First-principles data

| compound | symmetry | functional | remark | result |
|---|---|---|---|---|
| Ga2SnPbSe2 | R3m | rVV10 | doubtful: the cells may differ in a second way, such as a distortion that only some of them made, so their differences needn't come from the stated change | density 6.247 g/cm³; mean distance to the nearest neighbour 2.683 Å; lattice constant a 3.805 Å; lattice constant c 39.65 Å; mean distance from the Pb site to its 4 nearest neighbours 3.281 Å |
| La3LuNa4O4 | I4mm | r²SCAN | - | density 3.704 g/cm³; mean distance to the nearest neighbour 2.667 Å; lattice constant a 5.835 Å; lattice constant c 19.69 Å; mean distance from the Na site to its 5 nearest neighbours 3.598 Å |